When Pd4B (No. 91) is calculated with r2SCAN meta-GGA, the bulk modulus is 168 GPa. We ran r2SCAN meta-GGA on La3RuPt2In3(11-21) (No. 189) and found that its adsorption energy of whole CH4 in r2SCAN is -0.16 eV. When Sr5O4 (No. 166) is calculated with r2SCAN+rVV10, the volume is 20.0 Å³ per atom. When Cs2Cu2TiSnO6 (P21/m) is calculated with HSE06 hybrid DFT, the calculated band gap is 2.53 eV.